{"compound": "Mg3TaRh4", "space_group": "Pmmm", "system": "(011) surface, ending in MgRh over MgRh and TaRh", "method": "r²SCAN", "work function [eV]": 3.65}
{"compound": "LaPt3Al2", "space_group": "P6/mmm", "system": "(10-10) face, terminated by half a layer of LaPt, with Al beneath", "method": "r²SCAN", "work function [eV]": 3.58}
{"compound": "LaMg2Ni2", "space_group": "C2/m", "system": "(100) face, Mg-terminated, with Ni beneath", "method": "r²SCAN", "work function [eV]": 3.41}
{"compound": "Hg3Bi4Sb2", "space_group": "P-1", "system": "(011) face, terminated by half a layer of Hg, with Bi2Sb, pattern: 2 of 2 that end so beneath", "method": "r²SCAN+rVV10", "work function [eV]": 4.22}
{"compound": "Ca2YAu3", "space_group": "Cmmm", "system": "(110) surface, ending in half a plane of Au over Ca, Au and Y", "method": "r²SCAN", "work function [eV]": 3.16}
{"compound": "La5Ir2", "space_group": "C2/c", "system": "(110) face, terminated by half a layer of La, with half a layer of La and Ir beneath", "method": "r²SCAN", "work function [eV]": 2.62}
{"compound": "Th2FeB10", "space_group": "Pbam", "system": "(100) face, terminated by half a layer of B, with B and ThB2 beneath", "method": "r²SCAN", "work function [eV]": 3.74}
{"compound": "Ca2FeRhO6", "space_group": "P-1", "system": "(11-2) surface, ending in half a plane of O over Ca2FeRhO2", "method": "r²SCAN", "work function [eV]": 5.79}
{"compound": "infinite-layer CaCuO2", "system": "(001) face, terminated by half a layer of Ca, with CuO2 beneath", "method": "r²SCAN", "remark": "The ionisation energy lies outside the usual range, so it may be wrong", "work function [eV]": 1.21}
{"compound": "InCr3VTe8", "space_group": "R3m", "system": "(0001) face, In-terminated, with 4 Te beneath", "method": "r²SCAN+rVV10", "work function [eV]": 5.41}
{"compound": "Li2PdSb", "space_group": "F-43m", "system": "(100) surface, ending in LiSb over LiPd", "method": "r²SCAN", "work function [eV]": 4.10}
{"compound": "Bi3TiO7", "space_group": "C2221", "system": "(111) surface, ending in O over Ti", "method": "r²SCAN", "work function [eV]": 6.22}